Relaxed structures from a DFT study of MoHCp2Cl adsorbed on Mo(110)

They can include metastable forms and reference structures, such as a clean host or a free molecule. Learned potentials proposed many of the starting structures, and made any amorphous part.

A slab (C10ClH11Mo101), relaxed in rev-vdW-DF2 with the first 50 atoms held:
123
Lattice="13.6343 0 0 -4.5448 12.8545 0 0 0 25" pbc="T T F"
Mo 0 0 6
Mo 2.727 0 6
Mo 5.454 0 6
Mo 8.181 0 6
Mo 10.907 0 6
Mo -0.909 2.571 6
Mo 1.818 2.571 6
Mo 4.545 2.571 6
Mo 7.272 2.571 6
Mo 9.998 2.571 6
Mo -1.818 5.142 6
Mo 0.909 5.142 6
Mo 3.636 5.142 6
Mo 6.363 5.142 6
Mo 9.089 5.142 6
Mo -2.727 7.713 6
Mo 0 7.713 6
Mo 2.727 7.713 6
Mo 5.454 7.713 6
Mo 8.181 7.713 6
Mo -3.636 10.284 6
Mo -0.909 10.284 6
Mo 1.818 10.284 6
Mo 4.545 10.284 6
Mo 7.272 10.284 6
Mo 0.909 1.286 8.226
Mo 3.636 1.286 8.226
Mo 6.363 1.286 8.226
Mo 9.089 1.286 8.226
Mo 11.816 1.286 8.226
Mo 0 3.856 8.226
Mo 2.727 3.856 8.226
Mo 5.454 3.856 8.226
Mo 8.181 3.856 8.226
Mo 10.907 3.856 8.226
Mo -0.909 6.427 8.226
Mo 1.818 6.427 8.226
Mo 4.545 6.427 8.226
Mo 7.272 6.427 8.226
Mo 9.999 6.427 8.226
Mo -1.818 8.998 8.226
Mo 0.909 8.998 8.226
Mo 3.636 8.998 8.226
Mo 6.363 8.998 8.226
Mo 9.089 8.998 8.226
Mo -2.727 11.569 8.226
Mo 0 11.569 8.226
Mo 2.727 11.569 8.226
Mo 5.454 11.569 8.226
Mo 8.181 11.569 8.226
Mo 7.222 2.538 10.393
Mo 9.983 2.549 10.425
Mo 0.015 7.724 10.433
Mo 2.715 7.717 10.437
Mo 4.54 10.288 10.436
Mo 6.372 12.852 10.442
Mo 0 0.004 10.459
Mo 2.717 0.007 10.462
Mo -0.915 2.59 10.47
Mo 1.827 2.574 10.461
Mo 4.549 2.559 10.473
Mo 0.908 5.145 10.451
Mo 3.654 5.145 10.465
Mo 6.383 5.134 10.453
Mo 9.106 5.172 10.455
Mo 11.804 5.161 10.47
Mo -2.717 7.721 10.454
Mo 5.46 7.715 10.472
Mo 8.209 7.705 10.491
Mo -3.625 10.294 10.452
Mo -0.915 10.288 10.462
Mo 1.819 10.284 10.454
Mo 7.28 10.271 10.471
Mo 0.885 12.837 10.457
Mo 3.629 12.85 10.455
Mo 8.168 3.756 12.496
Mo 9.12 1.228 12.58
Mo 0.912 1.306 12.6
Mo 6.398 1.265 12.64
Mo 11.818 1.289 12.61
Mo 0.028 3.846 12.645
Mo 2.694 3.897 12.589
Mo -0.938 6.441 12.597
Mo 1.804 6.44 12.593
Mo 4.503 6.481 12.566
Mo 9.135 8.939 12.638
Mo -1.852 9.015 12.575
Mo 0.913 8.978 12.582
Mo 3.621 9.004 12.61
Mo 6.26 9.102 12.628
Mo -0.006 11.544 12.568
Mo 2.726 11.532 12.586
Mo -2.732 11.59 12.605
Mo 5.453 11.57 12.6
Mo 8.196 11.593 12.574
Mo 3.665 1.344 12.658
Mo 10.937 3.756 12.723
Mo 5.415 3.868 12.747
Mo 7.336 6.481 12.724
Mo 10.039 6.365 12.856
H 5.844 5.63 13.689
C -1.388 4.588 14.448
C 5.17 2.092 14.555
Mo 8.273 4.73 14.565
C -1.967 5.986 14.563
Cl 7.566 8.303 14.57
H 4.193 1.541 14.73
H -0.31 4.421 14.737
C 6.431 1.444 14.961
C 5.259 3.493 15.01
C 11.269 3.646 15.002
H -1.379 6.761 15.084
H 6.501 0.378 15.188
C 10.283 5.82 15.16
H 4.369 4.048 15.311
H 11.591 2.699 15.438
C 10.145 4.399 15.573
C 7.211 2.413 15.681
C 6.519 3.638 15.743
H 9.967 6.62 15.839
H 8.136 2.168 16.205
H 6.669 4.408 16.513
H 9.822 4.147 16.6

A slab (C10ClH11Mo101), relaxed in rev-vdW-DF2 with the first 50 atoms held:
123
Lattice="13.6343 0 0 -4.5448 12.8545 0 0 0 25" pbc="T T F"
Mo 0 0 6
Mo 2.727 0 6
Mo 5.454 0 6
Mo 8.181 0 6
Mo 10.907 0 6
Mo -0.909 2.571 6
Mo 1.818 2.571 6
Mo 4.545 2.571 6
Mo 7.272 2.571 6
Mo 9.998 2.571 6
Mo -1.818 5.142 6
Mo 0.909 5.142 6
Mo 3.636 5.142 6
Mo 6.363 5.142 6
Mo 9.089 5.142 6
Mo -2.727 7.713 6
Mo 0 7.713 6
Mo 2.727 7.713 6
Mo 5.454 7.713 6
Mo 8.181 7.713 6
Mo -3.636 10.284 6
Mo -0.909 10.284 6
Mo 1.818 10.284 6
Mo 4.545 10.284 6
Mo 7.272 10.284 6
Mo 0.909 1.286 8.226
Mo 3.636 1.286 8.226
Mo 6.363 1.286 8.226
Mo 9.089 1.286 8.226
Mo 11.816 1.286 8.226
Mo 0 3.856 8.226
Mo 2.727 3.856 8.226
Mo 5.454 3.856 8.226
Mo 8.181 3.856 8.226
Mo 10.907 3.856 8.226
Mo -0.909 6.427 8.226
Mo 1.818 6.427 8.226
Mo 4.545 6.427 8.226
Mo 7.272 6.427 8.226
Mo 9.999 6.427 8.226
Mo -1.818 8.998 8.226
Mo 0.909 8.998 8.226
Mo 3.636 8.998 8.226
Mo 6.363 8.998 8.226
Mo 9.089 8.998 8.226
Mo -2.727 11.569 8.226
Mo 0 11.569 8.226
Mo 2.727 11.569 8.226
Mo 5.454 11.569 8.226
Mo 8.181 11.569 8.226
Mo 8.181 0.003 10.45
Mo 1.812 2.546 10.434
Mo 10.013 2.56 10.433
Mo 12.724 2.57 10.449
Mo 0.894 5.135 10.433
Mo 3.654 5.129 10.446
Mo 11.813 5.142 10.444
Mo -0.006 7.715 10.441
Mo 8.188 7.724 10.439
Mo -0.909 10.287 10.449
Mo 1.823 10.284 10.449
Mo 4.536 10.291 10.443
Mo 5.447 0.019 10.462
Mo 4.523 2.583 10.471
Mo 7.274 2.58 10.464
Mo 9.086 5.147 10.463
Mo 6.354 5.162 10.489
Mo 2.748 7.688 10.479
Mo 5.455 7.702 10.486
Mo 10.902 7.716 10.455
Mo -3.629 10.288 10.463
Mo 7.268 10.272 10.466
Mo -1.81 12.849 10.456
Mo 6.363 12.845 10.457
Mo 9.085 12.844 10.462
Mo 0.884 1.262 12.554
Mo 6.394 1.283 12.567
Mo 9.11 1.266 12.604
Mo 11.815 1.275 12.6
Mo 2.657 3.81 12.6
Mo 8.322 3.784 12.6
Mo -0.04 3.858 12.579
Mo 10.924 3.855 12.595
Mo -0.909 6.437 12.585
Mo 7.262 6.442 12.636
Mo 10.025 6.445 12.571
Mo 1.761 6.465 12.603
Mo -1.818 9.012 12.599
Mo 0.878 9.042 12.572
Mo 3.618 9.039 12.62
Mo 6.396 8.982 12.556
Mo 9.105 9.006 12.598
Mo -2.717 11.575 12.599
Mo 0.003 11.579 12.58
Mo 2.726 11.572 12.603
Mo 5.446 11.581 12.588
Mo 8.181 11.562 12.598
Mo 3.644 1.307 12.705
Mo 5.521 3.907 12.706
Mo 4.428 6.446 12.888
H 2.095 3.938 14.418
Cl 7.24 4.734 14.543
C 3.928 7.707 14.606
H 3.629 0.569 14.727
C 2.844 6.717 14.686
H 1.785 7.102 14.67
H 3.766 8.826 14.722
Mo 3.855 3.787 14.849
C 5.077 7.029 15.164
C 3.856 1.51 15.295
H 6.118 1.592 15.254
H 6.04 7.506 15.353
C 5.176 1.955 15.668
C 3.192 5.692 15.727
C 4.624 5.855 15.883
H 1.847 1.972 16.194
C 2.924 2.122 16.205
H 2.516 5.561 16.58
H 5.203 5.477 16.724
C 5.042 2.853 16.752
C 3.656 2.947 17.09
H 5.862 3.368 17.246
H 3.235 3.562 17.882

A slab (C10ClH11Mo101), relaxed in rev-vdW-DF2 with the first 50 atoms held:
123
Lattice="13.6343 0 0 -4.5448 12.8545 0 0 0 25" pbc="T T F"
Mo 0 0 6
Mo 2.727 0 6
Mo 5.454 0 6
Mo 8.181 0 6
Mo 10.907 0 6
Mo -0.909 2.571 6
Mo 1.818 2.571 6
Mo 4.545 2.571 6
Mo 7.272 2.571 6
Mo 9.998 2.571 6
Mo -1.818 5.142 6
Mo 0.909 5.142 6
Mo 3.636 5.142 6
Mo 6.363 5.142 6
Mo 9.089 5.142 6
Mo -2.727 7.713 6
Mo 0 7.713 6
Mo 2.727 7.713 6
Mo 5.454 7.713 6
Mo 8.181 7.713 6
Mo -3.636 10.284 6
Mo -0.909 10.284 6
Mo 1.818 10.284 6
Mo 4.545 10.284 6
Mo 7.272 10.284 6
Mo 0.909 1.286 8.226
Mo 3.636 1.286 8.226
Mo 6.363 1.286 8.226
Mo 9.089 1.286 8.226
Mo 11.816 1.286 8.226
Mo 0 3.856 8.226
Mo 2.727 3.856 8.226
Mo 5.454 3.856 8.226
Mo 8.181 3.856 8.226
Mo 10.907 3.856 8.226
Mo -0.909 6.427 8.226
Mo 1.818 6.427 8.226
Mo 4.545 6.427 8.226
Mo 7.272 6.427 8.226
Mo 9.999 6.427 8.226
Mo -1.818 8.998 8.226
Mo 0.909 8.998 8.226
Mo 3.636 8.998 8.226
Mo 6.363 8.998 8.226
Mo 9.089 8.998 8.226
Mo -2.727 11.569 8.226
Mo 0 11.569 8.226
Mo 2.727 11.569 8.226
Mo 5.454 11.569 8.226
Mo 8.181 11.569 8.226
Mo 5.453 -0.001 10.446
Mo 8.176 0.01 10.441
Mo 1.841 2.607 10.405
Mo 9.1 5.129 10.45
Mo 3.672 5.173 10.411
Mo -0.016 7.72 10.442
Mo 5.455 7.696 10.445
Mo 1.8 10.288 10.438
Mo 4.508 10.257 10.415
Mo 7.249 10.265 10.438
Mo 2.715 0.022 10.474
Mo 10.031 2.544 10.478
Mo -0.866 2.573 10.49
Mo 4.56 2.57 10.461
Mo 7.289 2.562 10.452
Mo 0.91 5.15 10.46
Mo 6.379 5.131 10.459
Mo 11.819 5.128 10.459
Mo -2.728 7.716 10.454
Mo 2.712 7.711 10.455
Mo 8.187 7.705 10.456
Mo -0.931 10.293 10.456
Mo 9.96 10.294 10.485
Mo 6.378 12.833 10.487
Mo 9.076 12.851 10.543
Mo 2.795 3.93 12.535
Mo 3.757 1.257 12.587
Mo 6.407 1.284 12.607
Mo 9.091 1.291 12.647
Mo 8.206 3.836 12.603
Mo 5.488 3.863 12.596
Mo 10.908 3.858 12.607
Mo -0.911 6.449 12.586
Mo 4.554 6.42 12.582
Mo 7.282 6.394 12.608
Mo 9.995 6.408 12.593
Mo 1.811 6.485 12.57
Mo 6.333 8.895 12.554
Mo -1.82 8.967 12.595
Mo 0.879 9.013 12.593
Mo 3.606 8.979 12.562
Mo 9.056 8.956 12.601
Mo 5.328 11.51 12.551
Mo 0.018 11.553 12.6
Mo 2.697 11.562 12.578
H -4.292 12.635 12.637
Mo 1.086 1.547 12.658
Mo -0.021 3.941 12.696
Mo -2.685 11.53 12.686
Mo 11.843 1.261 12.798
Mo 7.934 11.316 12.888
C 10.458 0.364 14.409
C 1.588 3.259 14.375
H 2.566 3.885 14.494
C 6.223 11.728 14.524
Mo 0.137 0.19 14.61
H 9.462 0.69 14.811
C 1.805 1.858 14.906
H 5.414 11.057 14.885
H 2.85 1.506 15.011
C 11.61 1.03 15.144
C 0.514 3.837 15.21
H 0.227 4.891 15.198
Cl -2.543 11.517 15.186
C 7.488 11.602 15.306
H 11.467 2.045 15.519
H 7.722 10.655 15.797
C 12.234 0.014 16.011
C 0.926 1.721 16.083
C 0.171 2.933 16.2
H 1.2 1.123 16.955
H -0.556 3.129 16.989
H 12.386 0.119 17.087

A slab (C10ClH11Mo101), relaxed in rev-vdW-DF2 with the first 50 atoms held:
123
Lattice="13.6343 0 0 -4.5448 12.8545 0 0 0 25" pbc="T T F"
Mo 0 0 6
Mo 2.727 0 6
Mo 5.454 0 6
Mo 8.181 0 6
Mo 10.907 0 6
Mo -0.909 2.571 6
Mo 1.818 2.571 6
Mo 4.545 2.571 6
Mo 7.272 2.571 6
Mo 9.998 2.571 6
Mo -1.818 5.142 6
Mo 0.909 5.142 6
Mo 3.636 5.142 6
Mo 6.363 5.142 6
Mo 9.089 5.142 6
Mo -2.727 7.713 6
Mo 0 7.713 6
Mo 2.727 7.713 6
Mo 5.454 7.713 6
Mo 8.181 7.713 6
Mo -3.636 10.284 6
Mo -0.909 10.284 6
Mo 1.818 10.284 6
Mo 4.545 10.284 6
Mo 7.272 10.284 6
Mo 0.909 1.286 8.226
Mo 3.636 1.286 8.226
Mo 6.363 1.286 8.226
Mo 9.089 1.286 8.226
Mo 11.816 1.286 8.226
Mo 0 3.856 8.226
Mo 2.727 3.856 8.226
Mo 5.454 3.856 8.226
Mo 8.181 3.856 8.226
Mo 10.907 3.856 8.226
Mo -0.909 6.427 8.226
Mo 1.818 6.427 8.226
Mo 4.545 6.427 8.226
Mo 7.272 6.427 8.226
Mo 9.999 6.427 8.226
Mo -1.818 8.998 8.226
Mo 0.909 8.998 8.226
Mo 3.636 8.998 8.226
Mo 6.363 8.998 8.226
Mo 9.089 8.998 8.226
Mo -2.727 11.569 8.226
Mo 0 11.569 8.226
Mo 2.727 11.569 8.226
Mo 5.454 11.569 8.226
Mo 8.181 11.569 8.226
Mo 0.917 5.133 10.449
Mo 6.361 5.175 10.424
Mo -0.003 7.714 10.445
Mo 5.452 7.733 10.437
Mo 1.827 10.275 10.439
Mo 4.538 10.289 10.446
Mo -1.848 12.842 10.426
Mo 0.891 12.852 10.45
Mo 8.167 0.013 10.467
Mo 10.899 0.011 10.458
Mo 13.621 0.008 10.462
Mo -0.898 2.564 10.469
Mo 1.834 2.56 10.494
Mo 4.563 2.57 10.495
Mo 7.268 2.59 10.465
Mo 10.008 2.565 10.455
Mo 3.651 5.131 10.475
Mo 9.094 5.141 10.456
Mo 11.812 5.137 10.453
Mo -2.723 7.708 10.461
Mo 2.734 7.71 10.455
Mo 8.185 7.724 10.456
Mo -0.91 10.276 10.45
Mo 7.268 10.29 10.462
Mo 9.989 10.28 10.461
Mo -2.772 11.521 12.546
Mo -0.046 11.514 12.532
Mo 3.525 1.113 12.642
Mo 11.818 1.288 12.605
Mo 0.006 3.865 12.578
Mo 8.186 3.911 12.551
Mo 10.919 3.859 12.599
Mo -0.926 6.426 12.608
Mo 10.013 6.437 12.608
Mo 1.76 6.461 12.556
Mo 7.306 6.471 12.552
Mo -1.826 8.966 12.604
Mo 0.897 8.984 12.593
Mo 3.623 9.001 12.593
Mo 6.353 9.011 12.594
Mo 9.085 8.989 12.606
Mo 2.742 11.538 12.618
Mo 5.445 11.573 12.584
Mo 8.158 11.566 12.607
Mo 6.423 1.229 12.718
Mo 0.863 1.319 12.689
Mo 9.081 1.271 12.666
Mo 2.727 3.885 12.678
Mo 5.555 4.016 12.695
Mo 4.512 6.463 12.657
H 4.931 2.275 13.177
C 4.442 5.135 14.515
C 2.177 12.81 14.541
C 7.583 1.166 14.641
H 4.271 6.309 14.62
H 2.203 4.535 14.666
H 2.717 11.817 14.696
H 8.686 0.969 14.801
Cl 2.452 1.075 14.913
Mo 4.696 2.479 14.952
C 3.264 4.309 14.973
C 5.482 4.598 15.441
H 6.513 4.947 15.424
C 5.589 0.196 15.477
C 6.911 2.04 15.649
H 0.275 12.303 15.678
H 7.435 2.889 16.088
C 3.494 3.827 16.328
C 5.915 1.264 16.356
C 4.858 4.034 16.616
H 2.739 3.419 16.996
H 5.571 1.384 17.382
H 5.36 3.803 17.553

A slab (C10ClH11Mo101), relaxed in rev-vdW-DF2 with the first 50 atoms held:
123
Lattice="13.6343 0 0 -4.5448 12.8545 0 0 0 25" pbc="T T F"
Mo 0 0 6
Mo 2.727 0 6
Mo 5.454 0 6
Mo 8.181 0 6
Mo 10.907 0 6
Mo -0.909 2.571 6
Mo 1.818 2.571 6
Mo 4.545 2.571 6
Mo 7.272 2.571 6
Mo 9.998 2.571 6
Mo -1.818 5.142 6
Mo 0.909 5.142 6
Mo 3.636 5.142 6
Mo 6.363 5.142 6
Mo 9.089 5.142 6
Mo -2.727 7.713 6
Mo 0 7.713 6
Mo 2.727 7.713 6
Mo 5.454 7.713 6
Mo 8.181 7.713 6
Mo -3.636 10.284 6
Mo -0.909 10.284 6
Mo 1.818 10.284 6
Mo 4.545 10.284 6
Mo 7.272 10.284 6
Mo 0.909 1.286 8.226
Mo 3.636 1.286 8.226
Mo 6.363 1.286 8.226
Mo 9.089 1.286 8.226
Mo 11.816 1.286 8.226
Mo 0 3.856 8.226
Mo 2.727 3.856 8.226
Mo 5.454 3.856 8.226
Mo 8.181 3.856 8.226
Mo 10.907 3.856 8.226
Mo -0.909 6.427 8.226
Mo 1.818 6.427 8.226
Mo 4.545 6.427 8.226
Mo 7.272 6.427 8.226
Mo 9.999 6.427 8.226
Mo -1.818 8.998 8.226
Mo 0.909 8.998 8.226
Mo 3.636 8.998 8.226
Mo 6.363 8.998 8.226
Mo 9.089 8.998 8.226
Mo -2.727 11.569 8.226
Mo 0 11.569 8.226
Mo 2.727 11.569 8.226
Mo 5.454 11.569 8.226
Mo 8.181 11.569 8.226
Mo 7.265 2.55 10.443
Mo 3.624 5.127 10.443
Mo 6.319 5.109 10.444
Mo 9.062 5.146 10.436
Mo 5.451 7.715 10.442
Mo 8.205 7.753 10.437
Mo -3.622 10.308 10.444
Mo -0.892 10.306 10.417
Mo 7.302 10.282 10.448
Mo 3.645 12.841 10.446
Mo 6.367 12.846 10.448
Mo -0.003 0.008 10.456
Mo 2.721 0.012 10.472
Mo -0.91 2.575 10.453
Mo 1.809 2.58 10.459
Mo 4.529 2.564 10.463
Mo 9.998 2.577 10.465
Mo 0.892 5.158 10.466
Mo 11.803 5.16 10.493
Mo -2.722 7.711 10.452
Mo 0.009 7.708 10.45
Mo 2.751 7.697 10.462
Mo 1.826 10.272 10.458
Mo 4.569 10.263 10.468
Mo 0.911 12.848 10.465
Mo 6.371 1.241 12.548
Mo 7.266 6.466 12.517
Mo -1.798 9.005 12.529
Mo 9.123 1.232 12.589
Mo 0.889 1.301 12.607
Mo 3.632 1.287 12.589
Mo 11.825 1.265 12.603
Mo 10.935 3.802 12.598
Mo -0.017 3.861 12.602
Mo 2.724 3.852 12.591
Mo 5.4 3.885 12.641
Mo 1.792 6.428 12.58
Mo 0.937 8.987 12.578
Mo 3.617 9.016 12.624
Mo -2.714 11.61 12.585
Mo 0.009 11.57 12.569
Mo 2.746 11.562 12.601
Mo 5.469 11.56 12.584
Mo 8.194 11.575 12.588
Mo 8.171 3.741 12.661
Mo 4.531 6.423 12.739
Mo 10.017 6.404 12.734
Mo -0.945 6.452 12.745
Mo 9.139 9.061 12.726
Mo 6.366 9.001 12.755
H 9.473 4.679 13.865
C 4.8 8.148 14.507
Mo 7.944 5.773 14.59
C -2.357 6.816 14.711
C -1.639 8.114 14.657
H 3.902 8.81 14.717
C -2.668 9.181 14.706
Cl 6.725 3.561 14.815
C 9.814 7.115 14.92
C 9.657 8.585 14.893
C 4.692 6.734 14.964
C 6.123 8.666 14.972
H -2.43 10.166 15.118
H -0.707 8.259 15.209
H -1.936 5.979 15.279
H 3.731 6.349 15.321
H 6.193 9.69 15.359
H 8.877 9.1 15.458
C 5.89 6.463 15.764
H 9.411 6.584 15.84
C 6.726 7.589 15.767
H 5.929 5.657 16.499
H 7.492 7.779 16.522

A slab (C10ClH11Mo101), relaxed in rev-vdW-DF2 with the first 50 atoms held:
123
Lattice="13.6343 0 0 -4.5448 12.8545 0 0 0 25" pbc="T T F"
Mo 0 0 6
Mo 2.727 0 6
Mo 5.454 0 6
Mo 8.181 0 6
Mo 10.907 0 6
Mo -0.909 2.571 6
Mo 1.818 2.571 6
Mo 4.545 2.571 6
Mo 7.272 2.571 6
Mo 9.998 2.571 6
Mo -1.818 5.142 6
Mo 0.909 5.142 6
Mo 3.636 5.142 6
Mo 6.363 5.142 6
Mo 9.089 5.142 6
Mo -2.727 7.713 6
Mo 0 7.713 6
Mo 2.727 7.713 6
Mo 5.454 7.713 6
Mo 8.181 7.713 6
Mo -3.636 10.284 6
Mo -0.909 10.284 6
Mo 1.818 10.284 6
Mo 4.545 10.284 6
Mo 7.272 10.284 6
Mo 0.909 1.286 8.226
Mo 3.636 1.286 8.226
Mo 6.363 1.286 8.226
Mo 9.089 1.286 8.226
Mo 11.816 1.286 8.226
Mo 0 3.856 8.226
Mo 2.727 3.856 8.226
Mo 5.454 3.856 8.226
Mo 8.181 3.856 8.226
Mo 10.907 3.856 8.226
Mo -0.909 6.427 8.226
Mo 1.818 6.427 8.226
Mo 4.545 6.427 8.226
Mo 7.272 6.427 8.226
Mo 9.999 6.427 8.226
Mo -1.818 8.998 8.226
Mo 0.909 8.998 8.226
Mo 3.636 8.998 8.226
Mo 6.363 8.998 8.226
Mo 9.089 8.998 8.226
Mo -2.727 11.569 8.226
Mo 0 11.569 8.226
Mo 2.727 11.569 8.226
Mo 5.454 11.569 8.226
Mo 8.181 11.569 8.226
Mo 10.9 0 10.45
Mo 4.518 2.536 10.424
Mo 0.91 5.126 10.433
Mo 6.361 5.143 10.438
Mo -2.723 7.729 10.45
Mo 2.743 7.722 10.438
Mo 8.207 7.717 10.42
Mo -3.618 10.296 10.447
Mo 4.543 10.288 10.438
Mo 13.625 0.005 10.462
Mo 1.813 2.562 10.455
Mo 7.259 2.577 10.47
Mo 9.989 2.582 10.46
Mo 12.72 2.577 10.453
Mo 3.641 5.13 10.476
Mo 9.062 5.154 10.483
Mo 11.796 5.154 10.467
Mo 0.015 7.705 10.457
Mo 5.478 7.712 10.468
Mo -0.894 10.274 10.459
Mo 1.826 10.278 10.464
Mo 7.285 10.279 10.462
Mo -1.822 12.839 10.472
Mo 0.917 12.845 10.462
Mo 3.638 12.853 10.454
Mo 6.363 1.228 12.583
Mo 0.909 1.294 12.59
Mo 3.624 1.27 12.578
Mo 9.094 1.264 12.597
Mo 11.801 1.286 12.603
Mo -0.026 3.835 12.572
Mo 2.717 3.841 12.612
Mo 5.428 3.771 12.639
Mo 10.912 3.842 12.595
Mo -0.919 6.418 12.58
Mo -1.764 8.999 12.579
Mo 0.918 8.995 12.628
Mo 3.619 8.954 12.649
Mo 6.378 9.068 12.568
Mo 0.021 11.549 12.603
Mo 2.731 11.546 12.601
Mo -2.719 11.567 12.577
Mo 5.444 11.568 12.584
Mo 8.182 11.625 12.58
Mo 8.216 3.799 12.712
Mo 1.781 6.389 12.662
Mo 7.291 6.439 12.73
Mo 4.568 6.487 12.71
Mo 10.049 6.457 12.708
Mo 9.091 9.007 12.667
H 5.14 3.579 14.489
Mo 6.244 5.074 14.555
C 2.889 5.572 14.646
C 3.886 7.73 14.639
C 2.379 7.869 14.63
C 7.668 8.37 14.557
C 4.215 6.261 14.849
C 1.811 6.534 14.83
C 8.948 9.031 14.84
C 9.296 6.688 14.88
C 7.817 6.899 14.863
C 9.941 7.98 14.866
H 6.741 8.897 14.87
H 2.775 4.533 15.004
H 1.9 8.722 15.132
Cl 8.125 3.64 15.248
H -2.665 8.146 15.197
H 4.478 8.448 15.217
H 9.071 10.002 15.318
H 9.74 5.824 15.378
H 0.896 6.342 15.389
H 4.721 6.019 15.836
H 7.3 6.604 15.815
